Simulation summary

Within HSE06 hybrid DFT, a neutral native cadmium interstitial in CdScCsCl$_{6}$ (#149) (cell size N$_{atoms}$ = 27) is found to have a maximum atomic displacement in the host lattice of 0.278 Å. Within r2SCAN meta-GGA, aluminum-site lead (site 2 of 3) in Al$_{3}$Ga$_{5}$As$_{8}$ (#160) (substituted fraction x = 1/9) (remark: doubtful) is found to have a total spin moment per cell of 0.265 Bohr magnetons and a maximum local spin moment of 0.031 Bohr magnetons. Within SCAN+rVV10, Au3VSe4 (P-43m) is found to have a V/N of 25 Å^3/atom. a PtZrGe(001) slab (#62) (film thickness 7.7 Å) was studied in HSE06 hybrid DFT, where its density of states within about 0.2 eV of the Fermi energy equals 0.415 states/eV per atom. Ni$_{2}$TiHfSi$_{2}$ (#31) was studied in r2SCAN meta-GGA, where its a-axis length equals 3.712 Å, its b lattice parameter equals 6.265 Å and its lattice parameter c equals 7.074 Å. Rh$_{5}$SiGe$_{2}$ (#26) was studied in r2SCAN meta-GGA, where its density of states within about 0.4 eV of the Fermi energy equals 0.486 states/eV per atom and its ΔH$_{mix}$ relative to Rh$_{5}$Si$_{3}$ (Pbam) and Rh$_{5}$Ge$_{3}$ (Pbam) equals 11.79 meV atom⁻¹. Ge substituting for As in ScAsO3 (R3m) (1 in 7) was studied in r2SCAN meta-GGA, where its calculated largest gap near E$_{F}$ equals 2.821 eV and its calculated ε(lowest unoccupied) − ε(highest occupied) equals 1.494 eV. A neutral Sb-on-S antisite in Sc4Sb2PS (P2/m) (32-atom cell, from the pure elements) was studied in DFT (PBEsol), where its defect formation enthalpy ΔH$_{f}$ equals 2.4 eV. Within HSE06 hybrid DFT, Mo$_{2}$NbC$_{3}$ (#190) is found to have a density of states within about 0.4 eV of the Fermi energy of 0.365 states/eV per atom, a G$_{H}$ of 213.1 GPa, a modulus of elasticity (Hill average) of 532.8 GPa, an ω$_{max}$(Γ) of the simulation cell of 740.3 cm^-1, a ΔH$_{mix}$ relative to MoC (P$\bar{6}$m2) and NbC (P$\bar{6}$m2) of 12.47 meV atom⁻¹ and a Hill-averaged Poisson ratio of 0.250. Within PET-OMAD-S (machine-learned potential), tin-site bismuth (3-fold site) in Sn$_{2}$Ge$_{4}$SeTe$_{5}$ (#156) (substituted fraction x = 1/6) is found to have a substitutional energy of 0.3 eV. A neutral copper vacancy in CuCo$_{3}$ (#123) (cell size N$_{atoms}$ = 32) was studied in PBEsol+DMFT, where its largest screened d-shell local moment in the paramagnetic phase equals 0.940 Bohr magnetons and its largest instantaneous d-electron local moment equals 1.656 Bohr magnetons. Within HSE06 hybrid DFT, a CrSbSe(001) slab (#198) (film thickness 6.3 Å) is found to have a maximum local spin moment of 3.421 Bohr magnetons. A sheet of Zr$_{3}$Se$_{4}$Te$_{2}$ (#12) (number of layers: 1) was studied in MS1 (remark: doubtful: it includes the strain energy of another functional's geometry), where its E$_{form}$ equals -1.2 eV/atom. Zn$_{4}$Ag$_{2}$Ba$_{3}$ (#12) was studied in BEEF-vdW, where its density of states within about 0.2 eV of the Fermi energy equals 0.667 states/eV per atom. Neutral oxygen at an interstitial site in gamma-VH$_{2}$ (#225) (supercell size: 24 atoms, chemical potential limit: V-rich) was studied in HSE06 hybrid DFT (remark: doubtful: it includes the strain energy of another functional's geometry), where its defect formation enthalpy ΔH$_{f}$ equals -4.3 eV. Within HSE06 hybrid DFT, the (110) surface of Ba2Pt3 (Cmce) (7.3 Å film) is found to have a calculated energy band gap of 0.0 eV.